Calculated properties

Q: What does r2SCAN shifted to the HSE06 gap give for Sr2GaIrO6 (space group #14)?
A: The zero-frequency electronic refractive index is 2.74, the high-frequency relative permittivity is 7.50, the n at 589 nm is 1.53, the Δn (long-wavelength limit) is 0.229, the birefringence (λ = 589 nm) is 0.845 and the direct absorption edge (α = 1 μm⁻¹) is 1.49 eV.

Task: estimate the r2SCAN result for MnNi7As2 (space group #139).
Answer: bulk modulus 169 GPa

Task: estimate the r2SCAN+rVV10 shifted to the HSE06 gap result for MoO(AsF6)F3 (space group #14).
Answer: zero-frequency electronic refractive index 1.58, high-frequency relative permittivity 2.51, n at 589 nm 1.60, Δn (long-wavelength limit) 0.057, birefringence (λ = 589 nm) 0.060 and Abbe number Vd 48

Q: What does r2SCAN give for FeCoNiAl (space group F-43m)?
A: The n(Al 3p) per atom summed over filled states is 2.8 and the centre of gravity of the occupied Al 3p states with respect to the Fermi energy is -4.20 eV.

Task: estimate the r2SCAN result for DyTl (space group #221).
Answer: n(Dy 5d) per atom summed over filled states 2.1, centre of gravity of the occupied Dy 5d states with respect to the Fermi energy -2.15 eV, n(Tl 6s) per atom summed over filled states 1.3, centre of gravity of the occupied Tl 6s states with respect to the Fermi energy -7.09 eV, n(Tl 6p) per atom summed over filled states 2.1 and centre of gravity of the occupied Tl 6p states with respect to the Fermi energy -2.14 eV

Task: estimate the r2SCAN result for Au2BiP2 (space group #63).
Answer: n(Au 5d) per atom summed over filled states 9.5, centre of gravity of the occupied Au 5d states with respect to the Fermi energy -4.97 eV, n(Bi 6s) per atom summed over filled states 1.9, centre of gravity of the occupied Bi 6s states with respect to the Fermi energy -11.03 eV, n(Bi 6p) per atom summed over filled states 3.2 and centre of gravity of the occupied Bi 6p states with respect to the Fermi energy -2.90 eV

Q: What does r2SCAN give for Ag5Ga3 (space group #71)?
A: The mean Bader atomic volume of silver is 17.6 Å³ and the mean Bader atomic volume of gallium is 16.3 Å³.

Task: estimate the r2SCAN result for Ti2Pt9Zn (space group #123).
Answer: unscreened plasma frequency 3.64 eV, root-mean-square Fermi velocity 3.72 ×10⁵ m/s, product of electrical resistivity ρ and carrier mean free path λ 15.5 ×10⁻¹⁶ Ω m², smallest intraband plasma frequency 3.58 eV, highest plasma frequency ωp in any direction 3.67 eV and ρ0λ along the best axis 14.9 ×10⁻¹⁶ Ω m²

Task: estimate the r2SCAN+rVV10 result for Cs2FeCrS4 (space group Fddd).
Answer: elastic shear modulus 8.2 GPa, Young's modulus E 21.7 GPa, Poisson's ratio (μ) 0.33, theoretical density 3.60 g/cm3, bulk modulus −V(∂P/∂V) 19.7 GPa and universal anisotropy index A^U 4.8

Task: estimate the r2SCAN result for V2PdPt9 (space group #123).
Answer: net magnetic moment μ 0.0 μ_B/atom

Q: What does r2SCAN give for Sr2Ge (space group #194)?
A: The mean Bader atomic volume of strontium is 22.6 Å³ and the mean Bader atomic volume of germanium is 51.3 Å³.

Q: What does r2SCAN give for PaCoP (space group P-3m1)?
A: The mean imaginary dielectric constant ε₂ due to interband transitions at wavelengths of 800 to 2500 nm is 25.

Q: What does r2SCAN give for Rb2KPuF6 (space group #12)?
A: The electron DOS effective mass is 28 m_0, the 300 K effective density of conduction-band states NC is 3.8e+21 cm^-3, the spacing of the two lowest conduction bands in the spin channel of the CBM is 0.05 eV, the ΔE from CBM to opposite-spin CBM is 0.42 eV, the density of states effective mass of holes is 30 m_0 and the effective density of states in the valence band at room temperature is 4.1e+21 cm^-3.

Q: What does r2SCAN give for Ba3P4O13 (space group #1)?
A: The bulk modulus −V(∂P/∂V) is 51.5 GPa.

Q: What does r2SCAN give for Y4ScMg5 (space group P4/mmm)?
A: The net magnetic moment μ is 0.0 μ_B/atom.

Task: estimate the r2SCAN result for RbV2TeO8 (space group #147).
Answer: net magnetic moment μ 0.0 μ_B/atom